DFT results

(110) surface of molybdenum with a 2×1 superstructure of oxygen in threefold hollows at half-monolayer coverage, N atom (bonded to 3 C, and to Mo of the surface) of intact adsorbed NMe3, coverage 0.89 × 10¹⁴ cm⁻² by r2SCAN ΔSCF on r2SCAN+rVV10 geometries (remark: not checked against measurements) → core-level N 1s binding-energy shift (relative to N bonded to 3 C in gaseous NMe3, after adding the adsorbate-free surface's work function) 0.00 eV, initial-state part of the N 1s shift (relative to N bonded to 3 C in gaseous NMe3, after adding the adsorbate-free surface's work function) 2.54 eV, final-state (screening) part of the N 1s shift (relative to N bonded to 3 C in gaseous NMe3, after adding the adsorbate-free surface's work function) -2.54 eV
amorphous Al2O3 with 7.2 OH groups/nm², N atom (in C8H25MoN4; bonded to H, 2 C and Mo; donating an H bond to O) of reacted Mo(NMe2)4 (turned into C8H25MoN4 (with H from the slab, on O)), coverage 0.90 × 10¹⁴ cm⁻² by HSE06 ΔSCF on r2SCAN+rVV10 geometries (remark: not checked against measurements; one small patch, and a learned potential made the glass; the surface is metastable, as it has a lower form; other products may be lower) → core-level N 1s binding-energy shift (relative to N bonded to 2 C and Mo in gaseous Mo(NMe2)4) 1.91 eV
Al2O3 on (0001) GaN, N atom (bonded to 3 Ga at 1.93 to 1.97 Å and 1 Al at 1.98 Å; 3.5 Å from the defect's centre; 0.8 Å into the GaN from the interface at the N face (000-1) of GaN) at interstitial H (charge +1; 2.3 Å into the GaN from the interface at the N face (000-1) of GaN) in a stack by PBEsol ΔSCF on HSE06 geometries (remark: atoms' shifts narrowly missed their lab check; one small model of the interface; the glass has partly ordered) → N 1s core-level shift (CLS) referenced to the same atom in the defect-free cell 0.38 eV, initial-state contribution to the N 1s core-level shift relative to the same atom without the defect 0.39 eV, final-state relaxation contribution to the N 1s BE shift vs. the same atom with no defect -0.01 eV
pristine (010) facet of Pnma NiSi (smallest lattice constant b), N atom (bonded to 2 Si and 2 Ni of the surface) of adsorbed atomic N, coverage 0.89 × 10¹⁴ cm⁻² by r2SCAN ΔSCF on r2SCAN+rVV10 geometries (remark: not checked against measurements; the thin slab distorts; the surface is metastable, as it has a lower form) → shift in N 1s core ionisation energy (binding energy plus adsorbate-free surface work function) relative to nitrogen attached to 3 H in NH3 gas -4.20 eV, N 1s BE shift due to initial-state effects, relative to N with bonds to 3 H in NH3 vapor, with the adsorbate-free surface's WF added 1.25 eV, final-state (FS) term of the N 1s CLS (ref. N bound to 3 H in NH3 gas, adsorbate-free surface WF added) -5.45 eV
(-111)-oriented monoclinic HfO2 after surface hydroxylation (2.3 × 10¹⁴ terminal and 2.3 × 10¹⁴ bridging OH groups/cm²), N atom (in C7H11HfN; bonded to 2 C and Hf, and to Hf of the surface) of the adsorbed product of the step O-H* + O-Hf(C5H5)(NMe2)2* → (O)2Hf(C5H5)(NMe2)* + HNMe2 (earlier: HfCp(NMe2)3 binds at O-H and loses NMe2 as HNMe2), coverage 0.76 × 10¹⁴ cm⁻² by PBEsol ΔSCF on r2SCAN+rVV10 geometries (remark: not checked against measurements; the product may have lower forms) → N 1s core-level shift relative to N bonded to 2 C and one Hf in gas-phase CpHf(NMe2)3 0.06 eV
bare (0001)-oriented cobalt surface, N atom (in C6H15NSi; bonded to 2 C and Si) of reacted SiH3(NiPr2) (split into C6H15NSi (on Co) and 2 × H (on Co)), coverage 1.19 × 10¹⁴ cm⁻² by RPBE ΔSCF on r2SCAN+rVV10 geometries (remark: not checked against measurements; other products may be lower; the hole is probably overscreened in this small cell) → ΔBE(N 1s) vs. N bonded to 2 C and Si in SiH3(NiPr2)(g) (adsorbate-free surface work function added) -0.50 eV
β-N4Si3, v_N–Ti_Si complex, charge -1, on the N site with 3 Si at 1.73 Å, atom: N with 2 Si at 1.69 to 1.70 Å and 1 Ti at 1.96 Å, 2.0 Å from the defect by HSE06 ΔSCF on r2SCAN geometries (remark: such values missed their lab check) → N 1s binding energy shift with respect to the corresponding site in the pristine bulk -1.52 eV, N 1s binding energy minus its site-averaged value in the defect-free lattice -1.42 eV
α-cristobalite SiO2(101) surface with 4.9 single silanol groups per nm², N atom (in C4H12NSi; bonded to H, C and Si; accepting an H bond from O, donating an H bond to O) of the adsorbed product of the step O-H* + SiH2(NHtBu)2 → O-SiH2(NHtBu)* + tBuNH2, coverage 0.61 × 10¹⁴ cm⁻² by HSE06 ΔSCF on r2SCAN+rVV10 geometries (remark: not checked against measurements; the product may have lower forms) → core-level N 1s binding-energy shift (relative to N bonded to H, C and Si in gaseous SiH2(NHtBu)2) 0.54 eV
sinoite (N2OSi2), point defect P_Si, charge -1, atom: N with 2 Si at 1.73 to 1.74 Å and 1 P at 1.76 Å, 1.7 Å from the defect by HSE06 ΔSCF on r2SCAN geometries (remark: such values missed their lab check) → N 1s core-level shift relative to the perfect crystal -0.78 eV
Ru(0001)-(2×2) with 0.25 ML of O in hcp sites, N atom (bonded to 2 C and Zr; one of 2 alike) of intact adsorbed Zr(NMe2)4, coverage 0.99 × 10¹⁴ cm⁻² by RPBE ΔSCF on r2SCAN+rVV10 geometries (remark: not checked against measurements; the hole is probably overscreened in this small cell) → N 1s binding energy shift relative to N bonded to 2 C and Zr in gas-phase Zr(NMe2)4, with the work function of the adsorbate-free surface added -0.07 eV
bare NiAl(110), N atom (bonded to H, N and C) of intact adsorbed benzotriazole, coverage 1.08 per nm² by r2SCAN ΔSCF on r2SCAN+rVV10 geometries (remark: not checked against measurements) → core-level N 1s binding-energy shift (relative to N bonded to H, C and N in gaseous benzotriazole, after adding the adsorbate-free surface's work function) -1.02 eV, initial-state part of the N 1s shift (relative to N bonded to H, C and N in gaseous benzotriazole, after adding the adsorbate-free surface's work function) 1.94 eV, final-state (screening) part of the N 1s shift (relative to N bonded to H, C and N in gaseous benzotriazole, after adding the adsorbate-free surface's work function) -2.96 eV
wurtzite AlN (space group P63mc), In on Al's site, charge 0, atom: N with 3 Al at 1.86 to 1.88 Å and 1 In at 2.09 Å, 2.1 Å from the defect by r2SCAN ΔSCF (remark: such values missed their lab check) → N 1s core-level shift relative to the perfect crystal -0.15 eV, N 1s initial-state CLS vs. defect-free bulk 0.04 eV, final-state contribution to the N 1s core-level shift relative to the perfect crystal -0.19 eV
hydrogen-passivated Si(100)-2×1 surface with a single H on every dimer atom, N atom (in C2H6N; bonded to 2 C, and to Si of the surface) of reacted Sn(NMe2)4 (split into C6H18N3Sn (on Si) and C2H6N (on Si)), coverage 0.85 × 10¹⁴ cm⁻² by r2SCAN ΔSCF on r2SCAN+rVV10 geometries (remark: not checked against measurements; other products may be lower) → N 1s binding energy shift with respect to N bound to 2 C and one Sn in gas-phase TDMASn -0.58 eV, N 1s core-electron binding-energy shift excluding final-state relaxation, relative to N coordinated by 2 C and Sn in gas-phase Sn(NMe₂)₄ 0.62 eV, final-state (screening) part of the N 1s shift (relative to N bonded to 2 C and Sn in gaseous Sn(NMe2)4) -1.20 eV
cubic BN, point defect Mg_B, charge -1, atom: N with 3 B at 1.50 Å and 1 Mg at 1.82 Å, 1.8 Å from the defect by r2SCAN ΔSCF (remark: such values missed their lab check) → N 1s core-level shift relative to the perfect crystal -2.02 eV, N 1s initial-state CLS vs. defect-free bulk -2.28 eV, final-state contribution to the N 1s core-level shift relative to the perfect crystal 0.26 eV
bare Rh(111), N atom (in C6H18N3Si; bonded to 2 C and Si, and to Rh of the surface; one of 2 alike) of reacted SiH(NMe2)3 (split into C6H18N3Si (on Rh) and H (on Rh)), coverage 1.01 per nm² by RPBE ΔSCF on r2SCAN+rVV10 geometries (remark: not checked against measurements; other products may be lower) → ΔBE(N 1s) vs. N bonded to 2 C and Si in SiH(NMe2)3(g) (adsorbate-free surface work function added) 0.25 eV
hexagonal GaN, P_N–P_N complex, charge +2, atom: N with 4 Ga at 1.91 to 1.99 Å, 3.6 Å from the defect by r2SCAN ΔSCF (remark: such values missed their lab check) → N 1s core-level shift relative to the perfect crystal 0.82 eV, N 1s initial-state CLS vs. defect-free bulk 0.96 eV, final-state contribution to the N 1s core-level shift relative to the perfect crystal -0.14 eV
clean m-ZrO2(-111), N atom (in C3H8N; bonded to 2 C, and to Zr of the surface) of the adsorbed product of the step Hf(NEtMe)4 → Hf(NEtMe)3* + NEtMe*, coverage 0.75 × 10¹⁴ cm⁻² by PBEsol ΔSCF on r2SCAN+rVV10 geometries (remark: not checked against measurements; the product may have lower forms) → nitrogen 1s core-level shift (CLS) from the N site with 2 C and one Hf as nearest neighbours in an isolated Hf(NEtMe)4 molecule -0.79 eV
pristine surface of amorphous InGaZnO4, N atom (bonded to 2 C and Sn, and to Zn of the surface) of intact adsorbed Sn(NMe2)4, coverage 0.86 × 10¹⁴ cm⁻² by r2SCAN ΔSCF on r2SCAN+rVV10 geometries (remark: not checked against measurements; one small patch, and a learned potential made the glass) → N 1s binding energy shift with respect to N bound to 2 C and one Sn in gas-phase TDMASn 1.27 eV, N 1s core-electron binding-energy shift excluding final-state relaxation, relative to N coordinated by 2 C and Sn in gas-phase Sn(NMe₂)₄ 2.59 eV, final-state (screening) part of the N 1s shift (relative to N bonded to 2 C and Sn in gaseous Sn(NMe2)4) -1.32 eV
bare CoSi2(111) slab whose topmost trilayer is Si–Co–Si, N atom (bonded to 2 C and Sn, and to Si of the surface; N-C 1.46 to 1.47 Å, N-Sn 2.46 Å, N-surface Si 1.86 Å; one of 2 alike) of intact adsorbed Sn(NMe2)4, coverage 0.91 × 10¹⁴ cm⁻² by r2SCAN ΔSCF on r2SCAN+rVV10 geometries (remark: not checked against measurements; partly dissociated, with a bond stretched by over 18%; at best metastable, as a reacted form is lower) → N 1s binding energy shift with respect to N bound to 2 C and one Sn in gas-phase TDMASn after adding the work function of the adsorbate-free surface 0.43 eV, initial-state contribution to the N 1s core-level shift relative to N bonded to 2 C and Sn in gas-phase Sn(NMe2)4, after adding the work function of the adsorbate-free surface 2.67 eV, final-state (screening) part of the N 1s shift (relative to N bonded to 2 C and Sn in gaseous Sn(NMe2)4, after adding the adsorbate-free surface's work function) -2.24 eV
monoclinic HfO4Zr (space group Pc), v_O–N_O complex, polar orthorhombic phase, Hf and Zr in alternate (001) planes, charge +3, on the O site with 2 Hf at 2.04 to 2.14 Å and 1 Zr at 2.17 Å and the O site with 2 Zr at 2.03 to 2.16 Å and 1 Hf at 2.13 Å, atom: N with 1 O at 1.51 Å, 2 Hf at 2.17 to 2.34 Å and 1 Zr at 2.19 Å, part of the defect by r2SCAN ΔSCF (remark: such values missed their lab check) → N 1s BE shift referenced to the nitrogen-on-oxygen defect with charge -1 3.46 eV, N 1s initial-state CLS vs. N_O (q = -1) 3.23 eV, final-state component of the N 1s CLS (vs. N_O with q = -1) 0.23 eV
(001)Si/Si4O5N2 structure, N atom (bonded to 1 B at 1.53 Å and 2 Si at 1.70 to 1.72 Å; bonded to the added B; 2.1 Å into the amorphous Si4O5N2 from the interface) at a Si dangling bond (backed by two N and one O) with B in place of the Si (charge 0; 1.6 Å into the amorphous Si4O5N2 from the interface) in a stack by HSE06 ΔSCF (remark: atoms' shifts narrowly missed their lab check; one small model of the interface) → ΔBE(N 1s) vs. the interior mean of defect-free amorphous Si4O5N2 -0.17 eV
a-HfO2 and a-SiO2 between two TiN(001) electrodes (+1.7 O/nm²), N atom (bonded to 1 Ti at 1.91 Å and 2 Hf at 1.96 to 2.07 Å; 0.1 Å from the defect's centre; 2.0 Å into the amorphous HfO2 from the electrode's outer plane) at an O vacancy (2.1 Å into the amorphous HfO2 from the electrode's outer plane) in a stack by PBEsol ΔSCF on r2SCAN geometries (remark: atoms' shifts narrowly missed their lab check; one small model of the interface; includes a wider rearrangement of the stack; atoms move off their sites) → N 1s core-level shift (CLS) referenced to the same atom in the defect-free cell -0.89 eV, initial-state contribution to the N 1s core-level shift relative to the same atom without the defect -1.30 eV, final-state relaxation contribution to the N 1s BE shift vs. the same atom with no defect 0.41 eV
(001)Si/Si3N4 structure, N atom (bonded to 1 H at 1.02 Å and 3 Si at 1.79 to 1.88 Å; bonded to the added H; 2.0 Å into the amorphous Si3N4 from the interface) at interstitial H (charge +1; 1.5 Å into the amorphous Si3N4 from the interface) in a stack by r2SCAN ΔSCF on HSE06 geometries (remark: atoms' shifts narrowly missed their lab check; one small model of the interface) → N 1s core-level shift (CLS) referenced to the same atom in the defect-free cell 2.83 eV
bare (110)-oriented tungsten surface, N atom (bonded to 2 C and Hf, and to W of the surface; one of 3 alike) of intact adsorbed HfCp(NMe2)3, coverage 0.88 × 10¹⁴ cm⁻² by RPBE ΔSCF on r2SCAN+rVV10 geometries (remark: not checked against measurements) → N 1s binding energy shift with respect to N bound to 2 C and one Hf in gaseous CpHf(NMe2)3 after addition of the adsorbate-free surface's work function 0.94 eV
bare C54-TiSi2(001), N atom (in C8H21N2Si; bonded to H, C and Si, and to Ti of the surface; one of 2 alike) of reacted SiH2(NHtBu)2 (split into C8H21N2Si (on Si and Ti) and H (on Si)), coverage 0.64 per nm² by RPBE ΔSCF on r2SCAN+rVV10 geometries (remark: not checked against measurements; the thin slab distorts; the surface is metastable, as it has a lower form; other products may be lower) → core-level N 1s binding-energy shift (relative to N bonded to H, C and Si in gaseous SiH2(NHtBu)2, after adding the adsorbate-free surface's work function) -0.76 eV
coherent epitaxial film of Al0.25Ga0.75N on the (0001) surface of GaN, N atom (bonded to 1 H at 1.00 Å, 1 Al at 1.91 Å and 2 Ga at 1.97 Å; bonded to the added H; 6.4 Å into the Al0.25Ga0.75N from the interface at the Ga face (0001) of GaN) at interstitial H (charge +1; 5.4 Å into the Al0.25Ga0.75N from the interface at the Ga face (0001) of GaN) in a stack by PBEsol ΔSCF on HSE06 geometries (remark: atoms' shifts narrowly missed their lab check; one small model of the interface; the alloy is an ordered stand-in) → N 1s core-level shift (CLS) referenced to the same atom in the defect-free cell 1.12 eV, initial-state contribution to the N 1s core-level shift relative to the same atom without the defect 0.74 eV, final-state relaxation contribution to the N 1s BE shift vs. the same atom with no defect 0.38 eV
bare r-TiO2(110) (rutile phase), N atom (in C6H18HfN3; bonded to 2 C and Hf; N-C 1.45 to 1.47 Å, N-Hf 2.07 Å) of the adsorbed product of the step Hf(NMe2)4 → Hf(NMe2)3* + NMe2*, coverage 0.87 × 10¹⁴ cm⁻² by PBEsol ΔSCF on r2SCAN+rVV10 geometries (remark: not checked against measurements; the product may have lower forms) → shift of the nitrogen 1s binding energy from that of nitrogen bonded to 2 C and one Hf in tetrakis(dimethylamino)hafnium vapour 0.58 eV
hydroxylated wurtzite ZnO(0001), with 5.6 bridging OH per nm², N atom (in C6H18N3Sn; bonded to 2 C and Sn, and to Zn of the surface; one of 2 alike) of the adsorbed product of the step O-H* + Sn(NMe2)4 → O-Sn(NMe2)3* + HNMe2, coverage 0.92 per nm² by HSE06 ΔSCF on r2SCAN+rVV10 geometries (remark: not checked against measurements; the slab has an unscreened polarization field; the product may have lower forms) → N 1s binding energy shift with respect to N bound to 2 C and one Sn in gas-phase TDMASn -2.30 eV
clean TiN(100), N atom (bonded to 2 C and Ta; N-C 1.44 to 1.46 Å, N-Ta 2.05 Å) of intact adsorbed Ta(NMe2)5, coverage 0.86 × 10¹⁴ cm⁻² by RPBE ΔSCF on r2SCAN+rVV10 geometries (remark: not checked against measurements; the hole is probably overscreened in this small cell) → core-level N 1s binding-energy shift (relative to N bonded to 2 C and Ta in gaseous Ta(NMe2)5, 1.45, 1.45 and 2.04 Å from its heavy neighbours, after adding the adsorbate-free surface's work function) -1.52 eV
amorphous HfO2 layer between (001)-oriented TiN electrodes with an additional 5.2 oxygen atoms per square nanometre, N atom (bonded to 1 C at 1.37 Å, 2 Ti at 2.00 to 2.14 Å and 1 Hf at 2.44 Å; bonded to the added C; 1.2 Å outside the electrode's outer plane) at C on O's site (in the electrode's outer plane) in a stack by LAK ΔSCF on r2SCAN geometries (remark: atoms' shifts narrowly missed their lab check; one small model of the interface; the stack has a lower, rebuilt form; includes a wider rearrangement of the stack; atoms move off their sites) → N 1s core-level shift (CLS) referenced to the same atom in the defect-free cell 0.55 eV